At the r2SCAN level, S1 Si3 Ti2 (space group Cmcm) shows a ρ of 4.03 g/cm^3, a crystal binding energy relative to isolated atoms of 5.18 eV atom⁻¹ and a DOS(EF) of 0.198 per eV per atom. According to r2SCAN+rVV10, Ca1 Hf2 N3 (space group C2/m) has a ρ of 9.95 g/cm^3, an energy above the convex hull of competing phases of 19 meV/atom, a crystal binding energy relative to isolated atoms of 6.95 eV atom⁻¹ and a DOS(EF) of 0.18 per eV per atom. According to r2SCAN, NbMo2O6 (space group P42/mnm) has a ρ of 6.10 g/cm^3, an energy above the convex hull of competing phases of 56 meV/atom and a crystal binding energy relative to isolated atoms of 6.14 eV atom⁻¹. At the r2SCAN level, orthorhombic ZnSiN2 (space group Pna21) shows a ρ of 4.91 g/cm^3, an energy above the convex hull of competing phases of -206 meV/atom and a crystal binding energy relative to isolated atoms of 4.90 eV atom⁻¹.